First-principles data

## Si at the fcc Rh Σ9 (114)[1-10] symmetric tilt GB, replacing the most tightly squeezed rhodium atom, one solute atom for every 1.23 nm²
r2SCAN results
remark: this method missed its lab check
E_seg relative to a substitutional site in bulk Rh (negative if bound): -0.32 eV

## Al at the coincidence heterointerface of Rh(111) on Si-terminated 3C-SiC(111), one solute per 0.75 nm² of interface, lattice-matched at 4:3 surface cells with a 30° twist, mismatch strain of 0.7% and 0.7% taken up by SiC
PBEsol results
remark: not checked against measurements; an idealized interface, with no sites tried inside the SiC
energy change on moving the solute from a substitutional site in bulk Rh to the most stable segregation site: -0.08 eV

## F-doped Rh(111)/bcc Ta(110) coincidence interface, in place of rhodium at 0.5 Å from the interface, solute coverage of one atom per 0.75 nm², 6 surface cells matched to 5, twisted by 19.5°, tantalum under -0.4% and -2.4% strain
r2SCAN results
remark: not checked against measurements; an idealized interface, with no sites tried inside the Ta
E_seg relative to a substitutional site in bulk Rh (negative if bound): -1.47 eV

## S at the Rh(111)/α-Al2O3(0001) coincidence interface with Al-terminated α-Al2O3, solute replacing the most open Rh atom, one per 0.75 nm², 3:1 surface-cell coincidence, 30° rotation, strain on Al2O3 -2.2% and -2.2%
r2SCAN results
remark: not checked against measurements; an idealized interface, with no sites tried inside the Al2O3; the cell's two interfaces act on each other across the thin layer; the host has moments that may be an artifact
E_seg relative to a substitutional site in bulk Rh (negative if bound): -0.12 eV

## W segregant at the N-terminated Rh(111)/TiN(111) coincidence interface, one solute per 1.00 nm² of interface, lattice-matched at 16:13 surface cells with a 13.9° twist, mismatch strain of -0.4% and -0.4% taken up by TiN
PBEsol results
remark: not checked against measurements; an idealized interface, with no sites tried inside the TiN
energy change on moving the solute from a substitutional site in bulk Rh to the most stable segregation site: -0.32 eV

## interfacial Cl in the Rh(111)/SiO2(0001) coincidence interface (crystalline SiO2, α-quartz structure, O-terminated), solute replacing the most open Rh atom, one per 0.81 nm², 13:4 surface-cell coincidence, 13.9° rotation, strain on SiO2 -1.5% and -1.5%
r2SCAN results
remark: not checked against measurements; an idealized interface, with no sites tried inside the SiO2; a lower, rearranged form isn't counted
E_seg relative to a substitutional site in bulk Rh (negative if bound): -3.00 eV

## S at the Rh(111)/TaN(0001) coincidence interface with N-terminated WC-type TaN, solute replacing the most open Rh atom, one per 1.00 nm², 16:13 surface-cell coincidence, 13.9° rotation, strain on TaN 1.5% and 1.5%
r2SCAN results
remark: not checked against measurements; an idealized interface, with no sites tried inside the TaN
E_seg relative to a substitutional site in bulk Rh (negative if bound): -0.10 eV

## S at the coincidence interface of Rh(111) with β-Si3N4(0001), substituting on the most open Rh site, one solute atom per 1.56 nm², matched at 25:3 surface cells, rotated by 30°, Si3N4 strained by 2% and 2%
r2SCAN results
remark: not checked against measurements; an idealized interface, with no sites tried inside the Si3N4
E_seg relative to a substitutional site in bulk Rh (negative if bound): -1.44 eV